Computed values

Nb5Mo intermetallic [P4/mmm]
functional: MACE-MPA-0 (machine-learned potential)
remark: without LO-TO splitting
ω_max(Γ): 227 cm^-1

Ba5Zn4Ga intermetallic [P4/mmm]
functional: DFT (PBEsol)
remark: without LO-TO splitting
ω_max(Γ): 110 cm^-1

BaAgZn2 [R3m]
functional: DFT (PBEsol)
remark: without LO-TO splitting
ω_max(Γ): 181 cm^-1

NbW5Mo4 intermetallic [P4/mmm]
functional: DFT (PBEsol)
remark: without LO-TO splitting
ω_max(Γ): 269 cm^-1

Cd3Zn2S3Te2 [Cm]
functional: Stillinger-Weber (force field)
remark: without LO-TO splitting
ω_max(Γ): 420 cm^-1

Y3Rh2PdIn3 intermetallic [P-62m]
functional: PET-MAD-S 1.6 (machine-learned potential)
remark: without LO-TO splitting
ω_max(Γ): 180 cm^-1

LaVN2 [P3121]
functional: PET-OMat-S (machine-learned potential)
remark: without LO-TO splitting
ω_max(Γ): 740 cm^-1

TaNbMo2 [P4/mmm]
functional: DFT (PBEsol)
remark: without LO-TO splitting
ω_max(Γ): 260 cm^-1

Hf5ZrRu6 intermetallic [Cmmm]
functional: DFT (PBEsol)
remark: without LO-TO splitting
ω_max(Γ): 235 cm^-1

YNi4Ga2Al intermetallic [R-3m]
functional: SevenNet-l3i5 (machine-learned potential)
remark: without LO-TO splitting
ω_max(Γ): 375 cm^-1

sodium cadmium germanide (Na6CdGe2) [C2/m]
functional: DFT (PBEsol)
remark: without LO-TO splitting
ω_max(Γ): 211 cm^-1

Zn2Hg2SeTe3 [P3m1]
functional: Stillinger-Weber (force field)
remark: without LO-TO splitting
ω_max(Γ): 272 cm^-1

Sr4RhAg intermetallic [C2/c]
functional: PET-OMAD-S (machine-learned potential)
remark: without LO-TO splitting
ω_max(Γ): 141 cm^-1

Fr2NaAlCl6 [Fm-3m]
functional: PET-MAD-S 1.6 (machine-learned potential)
remark: without LO-TO splitting
ω_max(Γ): 309 cm^-1

Sc2Mn2Ga2C [C2/m]
functional: MACE-MPA-0 (machine-learned potential)
remark: without LO-TO splitting
ω_max(Γ): 599 cm^-1

Ta3W2Ru intermetallic [P4/mmm]
functional: DFT (PBEsol)
remark: without LO-TO splitting
ω_max(Γ): 217 cm^-1